Simulation summary

| Formula | System | Theory | Remark | Shortest W–W bond [Å] | Maximum W–W bond length [Å] | Surface–adsorbate W–O bond length [Å] |
|---|---|---|---|---|---|---|
| uncovered (110) face of tungsten | surface W atom (bonded to 10 W, and to O of the adsorbate; 0.1 Å above the adsorbate-free surface's top heavy atom) beside reacted CoCp(CO)2 (split into C6H5CoO (on W) and CO (on W)), θ = 0.88 nm⁻² | r²SCAN+rVV10 | other products may be lower | 2.70 | 3.20 | 2.35 |